compound; space group; system; functional; remark; result
Ag₂LaSn; P6₃/mmc; -; optB88-vdW; -; average DOS within approximately ±0.2 eV of the Fermi level 0.716 states/eV per atom
CaLa₂Mg₅; I4/mmm; (100)-oriented surface, 5.0 Å film; GGA-PBEsol; doubtful: the cells may differ in a second way, such as a distortion that only some of them made, so their differences needn't come from the stated change; average DOS within approximately ±0.2 eV of the Fermi level 0.810 states/eV per atom
Nb₄Ti₄Zn; I4/mmm; (100)-oriented surface, 4.7 Å film; LDA; -; average DOS within approximately ±0.2 eV of the Fermi level 1.351 states/eV per atom
MnNi₉Pt₂; -; thin (0001)-oriented layer, about 12 Å thick ({111} on the underlying cubic axes), with Fe for the outermost Ni; GGA-PBEsol; -; "average DOS within approximately ±0.2 eV of the Fermi level 1.179 states/eV per atom; spin polarization near the Fermi level -39.83 %; largest atomic spin magnetic moment 3.309 μ_B"
AlAu₆Ba₂Mg; R3̄m; (112̄0)-oriented surface, 10.3 Å film; LDA; -; average DOS within approximately ±0.2 eV of the Fermi level 0.400 states/eV per atom
CuGe₂Mg₂Ni; -; thin (010)-oriented layer, about 12 Å thick ({001} on the underlying tetragonal axes), with Cd for the outermost Mg; GGA-PBEsol; -; average DOS within approximately ±0.2 eV of the Fermi level 0.537 states/eV per atom
Al₄Ni₃Pt; I4/mmm; (100)-oriented surface, 10.3 Å film; BEEF-vdW; -; average DOS within approximately ±0.2 eV of the Fermi level 0.496 states/eV per atom
CHfTi₂; Cmmm; -; r2SCAN+SOC; -; "average DOS within approximately ±0.2 eV of the Fermi level 0.716 states/eV per atom; ⟨vF⟩ 3.071 10⁵ m/s"
Mg3PtPd2; P4/mmm; (101) surface, 11.5 Å film; vdW-DF-cx; -; average DOS within approximately ±0.2 eV of the Fermi level 0.303 states/eV per atom
CMo₂N₃Nb₂; P2/m; -; HSE; -; average DOS within approximately ±0.2 eV of the Fermi level 0.194 states/eV per atom
CuRu₃Ta₂Ti₂; R3m; (112̄0)-oriented surface, 10.9 Å film; vdW-DF2; -; average DOS within approximately ±0.2 eV of the Fermi level 0.650 states/eV per atom
CuIn₂Ni₂; P3̄m1; (101̄0)-oriented surface, 3.6 Å film; LDA; doubtful; average DOS within approximately ±0.2 eV of the Fermi level 0.878 states/eV per atom